## In₇Pt₂La in I4/mmm
r2SCAN results
states at the Fermi level per eV per atom of its element (La 5d): 0.52
states at the Fermi level per eV per atom of its element (La 4f): 0.10
states at the Fermi level per eV per atom of its element (Pt 5d): 0.15
states at the Fermi level per eV per atom of its element (In 5s): 0.045
states at the Fermi level per eV per atom of its element (In 5p): 0.24